Calculated properties

When a Si atom (bonded to 3 O at 1.62 to 1.64 Å and 1 Si at 2.52 Å; 1.4 Å from the defect's centre; 3.1 Å into the amorphous SiO2 from the interface) at an O vacancy (charge 0; 2.2 Å into the amorphous SiO2 from the interface) in a stack of SiO$_2$/4H-SiC(11-20) is calculated with r2SCAN ΔSCF on HSE06 geometries (remark: atoms' shifts narrowly missed their lab check; one small model of the interface; the frozen core made Si's shifts 12% too large in test molecules; includes this model's interface dipole), the Si 2p XPS chemical shift from the mean binding energy in the defect-free 4H-SiC interior is 1.81 eV.
We ran PBEsol on HSE06 geometries on Sc on Hf's site next to a vacancy of O in HfZrO4 (space group Pc) (polar orthorhombic phase, Hf and Zr in alternate (001) planes, charge +2, spin 1/2, on the O site with 2 Hf and 1 Zr at a mean 2.11 Å, about C1 symmetry, nucleus: Zr with 7 O at 2.09 to 2.22 Å, 2.17 Å from the atom with the most spin) (remark: the isotropic part is numerically unsure by about 3 MHz; the isotropic part lacks core polarization) and found that its ⁹¹Zr Fermi contact term A$_{iso}$ is 8.79 MHz.